Computed values

formula	space group	system	method	remark	density of states within about 0.4 eV of the Fermi level [states/eV per atom]
trigonal CrN2W	P3m1	-	DFT-r2SCAN	doubtful	0.556
trigonal Al2CNZr4	P-3m1	hafnium replacing zirconium (HfZr) (next to 3 N), sublattice concentration 1/16	DFT-PBE	-	0.374
orthorhombic C2Ge2SiSn3	Cmm2	-	PBE+D3(BJ)	-	0.276
Ti3TaSi8	C222	-	DFT-PBE	-	0.285
211 MAX phase AlCV2	-	chlorine replacing carbon (Cl(C)), dopant: Cl, 12.5%	DFT-PBEsol	-	0.590
rhombohedral C5Hf8	R-3m	oxygen replacing carbon (OC) (site 3 of 3), sublattice concentration 1/10	DFT-PBEsol	-	0.365
W3GeSi5	Fmm2	-	r²SCAN+SOC	-	0.116
orthorhombic CCrMoN	Pmm2	neutral missing chromium atom (VCr), simulation box of 32 atoms	DFT-PBE	-	0.360